DFT results

When arsenic at the oxygen position in cassiterite (SnO2) (charge +3, As relaxed off the site, like an interstitial beside a vacancy) is calculated with DFT-PBEsol, the interatomic distance from As to each of its 2 nearest O among the neighbours of As and of its original site is 1.85 angstrom, the As–O stretching force constant for the 2 nearest O atoms among the neighbors of As and of its initial site is 12.2 eV/Å², the closest As···Sn contact distance among Sn atoms adjacent to As or to its site before relaxation is 2.49 angstrom, the As–Sn bond-stretching force constant (closest Sn atom among the neighbours of As and of its original site) is 13.4 eV/Å², the As–O distance for the 3rd nearest O atom among the neighbors of As and of its initial site is 2.52 angstrom and the As–O bond-stretching force constant (3rd closest O atom among the neighbours of As and of its original site) is -1.0 eV/Å².